Computed values

At the RPBE on r2SCAN+rVV10 geometries level, isolated Hf atom on defective free-standing ML 1T-PtSe2 (one V_Se, upper Se sublayer) (remark: not checked against measurements; may not be converged; from below, a trap on the path costs more to leave) shows an activation energy for passing through the sheet from above, starting from the landing site of 2.93 eV and an out-of-plane diffusion barrier across the sheet from the bottom side, from the landing site of 0.14 eV.
At the RPBE on rev-vdW-DF2 geometries level, isolated Rh atom on defective free-standing ML 1H-TaS2 (one V_S, upper S sublayer) (remark: not checked against measurements) shows an activation energy for passing through the sheet from above, starting from the landing site of 2.04 eV and an out-of-plane diffusion barrier across the sheet from the bottom side, from the landing site of 2.00 eV.
According to r2SCAN+rVV10 on rev-vdW-DF2 geometries, isolated Li atom on defective free-standing ML 1H-NbS2 (one V_S, upper S sublayer) (remark: not checked against measurements; from below, a trap on the path costs more to leave; noisy, as this method makes the sheet falsely magnetic) has an activation energy for passing through the sheet from above, starting from the landing site of 3.50 eV and an out-of-plane diffusion barrier across the sheet from the bottom side, from the landing site of 3.28 eV.
At the r2SCAN+rVV10 level, Ni adatom on free-standing graphene with a tetravacancy (one C and its three nearest neighbours removed) (remark: not checked against measurements; the atom falls into the opening, which then holds it; a hop in from further out wasn't calculated; leaving the opening costs more) shows a ΔE‡ for passage through the sheet, relative to the landing site of 0.00 eV.
At the HSE06+rVV10 on r2SCAN+rVV10 geometries level, Sc single atom on pristine 1T-phase PtSe2 monolayer, free-standing (remark: not checked against measurements; may not be converged; a trap on the path costs more to leave) shows a ΔE‡ for passage through the sheet, relative to the landing site of 0.40 eV.
According to rev-vdW-DF2 on r2SCAN+rVV10 geometries, isolated Bi atom on defective free-standing ML 1T-PtSe2 (one V_Se, upper Se sublayer) (remark: not checked against measurements; may not be converged) has an activation energy for passing through the sheet from above, starting from the landing site of 2.88 eV and an out-of-plane diffusion barrier across the sheet from the bottom side, from the landing site of 1.07 eV.
According to r2SCAN+rVV10, one Mo atom on free-standing pristine monolayer 1H-WSe2, at 2% biaxial tension (remark: not checked against measurements; the top is a crossing of two electronic states; a trap on the path costs more to leave; assumes that the spin changes freely) has a ΔE‡ for passage through the sheet, relative to the landing site of 0.80 eV.
At the HSE06+rVV10 on r2SCAN+rVV10 geometries level, one scandium atom on an unsupported, defect-free monolayer of 1H-MoSe2 (remark: not checked against measurements; a trap on the path costs more to leave; assumes that the spin changes freely) shows a ΔE‡ for passage through the sheet, relative to the landing site of 0.78 eV.
According to HSE06+rVV10 on r2SCAN+rVV10 geometries, single Ti atom on free-standing ML 1H-WS2 with an in-plane S divacancy, both vacancies in the top face at adjacent sites (remark: not checked against measurements) has an activation energy for passing through the sheet from above, starting from the landing site of 4.08 eV and an out-of-plane diffusion barrier across the sheet from the bottom side, from the landing site of 2.07 eV.
At the r2SCAN+rVV10 level, lone W atom on a free-standing 1H-MoS2 sheet, one layer thick, with Nb substituting for one Mo (remark: not checked against measurements; the path crosses beside the opening; a trap on the path costs more to leave; assumes that the spin changes freely) shows a ΔE‡ for passage through the sheet, relative to the landing site of 1.63 eV.
According to HSE06+rVV10 on r2SCAN+rVV10 geometries, one Ir atom on free-standing pristine monolayer 1T-TiS2 (remark: not checked against measurements) has a ΔE‡ for passage through the sheet, relative to the landing site of 1.26 eV and an energy barrier for passing through the monolayer from its lowest-energy site of 1.41 eV.
At the r2SCAN+rVV10 level, single Mn atom on freestanding monolayer h-BN with a divacancy (remark: not checked against measurements; leaving the opening costs more) shows a ΔE‡ for passage through the sheet, relative to the landing site of 0.05 eV.
According to RPBE on r2SCAN+rVV10 geometries, one Au atom on free-standing monolayer 1H-MoS2 with one Mo vacancy (remark: not checked against measurements; leaving the opening costs more) has a ΔE‡ for passage through the sheet, relative to the landing site of 0.10 eV and an energy barrier for passing through the monolayer from its lowest-energy site of 0.06 eV.
At the HSE06+rVV10 on r2SCAN+rVV10 geometries level, one Mo atom on free-standing graphene with a trivacancy (remark: not checked against measurements; may not be converged; leaving the opening costs more) shows a ΔE‡ for passage through the sheet, relative to the landing site of 0.25 eV.
According to rev-vdW-DF2 on r2SCAN+rVV10 geometries, one Li atom on free-standing monolayer 1H-MoS2 with O in place of one S of the upper face (remark: not checked against measurements) has an activation energy for passing through the sheet from above, starting from the landing site of 5.12 eV and an out-of-plane diffusion barrier across the sheet from the bottom side, from the landing site of 4.71 eV.
According to rev-vdW-DF2 on r2SCAN+rVV10 geometries, one Rh atom on free-standing pristine monolayer 1T-PtS2 (remark: not checked against measurements; may not be converged; a trap on the path costs more to leave) has a ΔE‡ for passage through the sheet, relative to the landing site of 2.09 eV.
At the rev-vdW-DF2 on r2SCAN+rVV10 geometries level, isolated Sn atom on defective free-standing ML 1H-WS2 (one V_S, upper S sublayer) (remark: not checked against measurements; assumes that the spin changes freely) shows an activation energy for passing through the sheet from above, starting from the landing site of 8.05 eV and an out-of-plane diffusion barrier across the sheet from the bottom side, from the landing site of 6.20 eV.
According to HSE06+rVV10 on r2SCAN+rVV10 geometries, Ru adatom on freestanding h-BN monolayer with a B vacancy, biaxially stretched by 2% (remark: not checked against measurements; leaving the opening costs more) has a ΔE‡ for passage through the sheet, relative to the landing site of 1.66 eV.
At the HSE06+rVV10 on r2SCAN+rVV10 geometries level, Pd single atom on free-standing 1L h-BN with a four-atom vacancy cluster (one N plus three neighbours) terminated by 6 H, one per rim atom (remark: not checked against measurements) shows a ΔE‡ for passage through the sheet, relative to the landing site of 0.63 eV.
According to rev-vdW-DF2 on r2SCAN+rVV10 geometries, isolated Rh atom on defective free-standing ML 1H-MoSe2 (one V_Se, upper Se sublayer) (remark: not checked against measurements) has an activation energy for passing through the sheet from above, starting from the landing site of 3.14 eV and an out-of-plane diffusion barrier across the sheet from the bottom side, from the landing site of 1.12 eV.
At the r2SCAN+rVV10 level, isolated Nb atom on defective free-standing ML 1T-HfSe2 (one V_Se, upper Se sublayer) (remark: not checked against measurements; may not be converged) shows an activation energy for passing through the sheet from above, starting from the landing site of 2.06 eV and an out-of-plane diffusion barrier across the sheet from the bottom side, from the landing site of 2.31 eV.
According to RPBE on r2SCAN+rVV10 geometries, single Li atom on suspended graphene with a hexavacancy (one C6 ring missing) whose 6 rim atoms are each saturated with one H (remark: not checked against measurements) has a ΔE‡ for passage through the sheet, relative to the landing site of 1.04 eV.
At the r2SCAN+rVV10 level, Mn single atom + V_S(top) + V_S(bottom), nearest pair, in free-standing 1T-TiS2 monolayer (remark: not checked against measurements; the empty opening is metastable) shows a ΔE‡ for passage through the sheet, relative to the landing site of 1.09 eV.
According to HSE06+rVV10 on r2SCAN+rVV10 geometries, one Ta atom on free-standing monolayer h-BN with a four-atom hole (one B and its three neighbours) (remark: not checked against measurements; leaving the opening costs more) has a ΔE‡ for passage through the sheet, relative to the landing site of 0.02 eV.